First-principles data

Formula	Space group	System	Functional	Calculated smallest direct gap [eV]
SnHf2S5Se	P3m1, trigonal	(0001) in-plane biaxial strain of -1.5%	r2SCANh	2.237
Tl2GeClBr5	I4mm	-	TASK	1.856